Computed values

PBEsol predicts that Pb9Cd3SeS5Te6 (space group Cm, #8) has a formation energy of -0.4 eV per atom.
PBEsol gives the (100) surface of sodium zinc antimonide (NaZnSb) (space group P4/nmm, #129) (thickness t = 6.6 Å) a work function of 3.5 eV.
PBEsol gives an ultrathin sheet of ordered In0.5Ga0.5S0.5Se0.5 an ionization potential of 5.9 eV.
PBE+D3(BJ) predicts that SbGaSe2Te (space group R3m, #160) has a volume of 25 Å³ per atom.
PBEsol predicts that RbAsO3 (space group Pm-3m, #221) has a volume of 12 Å³ per atom.
PBE predicts that Sn2GeSi3N8 (space group Pm) has a lattice constant a of 8.127 Å, a lattice constant b of 3.114 Å, a lattice constant c of 8.243 Å and a β of the conventional cell of 119.3 °.
r²SCAN gives a sheet of HfSn2S6 (space group C2/m) (1 layer) an electron affinity of 5.6 eV.
PBE+D3(BJ) gives Li2ReCl6 (space group R-3, #148) (remark: doubtful) a hole mass (harmonic mean over directions) of 2.323 m_e.